We ran r2SCAN meta-GGA on Ti2HfN4 [Cmcm] and found that its elastic constant (C44) is 170 GPa, its elastic constant (C55) is 133 GPa and its elastic constant (C66) is 185 GPa.

We ran r2SCAN+U on Na3CoCO7P [P21] and found that its elastic constant (C44) is 3.3 GPa, its elastic constant (C55) is 40.9 GPa, its elastic constant (C66) is 28.7 GPa, its elastic constant (C15) is 7.1 GPa, its elastic constant (C25) is 4.1 GPa and its elastic constant (C35) is -0.3 GPa.

When antiperovskite AlEr3C is calculated with r2SCAN meta-GGA, the elastic constant (C11) is 202 GPa, the elastic constant (C12) is 33.9 GPa and the elastic constant (C44) is 69.8 GPa.

We ran r2SCAN+rVV10 on C20H24Cl2N8Ru [I4] and found that its elastic constant (C11) is 24.1 GPa, its elastic constant (C12) is 8.4 GPa, its elastic constant (C13) is 7.3 GPa, its elastic constant (C33) is 14.6 GPa, its elastic constant (C44) is 3.4 GPa and its elastic constant (C66) is 2.7 GPa.

We ran r2SCAN meta-GGA on PtRh6 [C2/m] and found that its elastic constant (C44) is 184 GPa, its elastic constant (C55) is 140 GPa, its elastic constant (C66) is 184 GPa, its elastic constant (C15) is -31.3 GPa, its elastic constant (C25) is -0.4 GPa and its elastic constant (C35) is 31.7 GPa.

We ran r2SCAN+rVV10 on Zr2TiSe6 [C2/m] and found that its elastic constant (C44) is 36.5 GPa, its elastic constant (C55) is 25.6 GPa, its elastic constant (C66) is 22.0 GPa, its elastic constant (C15) is 4.1 GPa, its elastic constant (C25) is 8.5 GPa and its elastic constant (C35) is 27.7 GPa.

We ran r2SCAN meta-GGA on Mo2W5Nb [I4/mmm] and found that its elastic constant (C11) is 512 GPa, its elastic constant (C12) is 180 GPa, its elastic constant (C13) is 179 GPa, its elastic constant (C33) is 514 GPa, its elastic constant (C44) is 120 GPa and its elastic constant (C66) is 119 GPa.

We ran r2SCAN meta-GGA on Cr2W5V5 [C2/m] and found that its elastic constant (C46) is 0.5 GPa.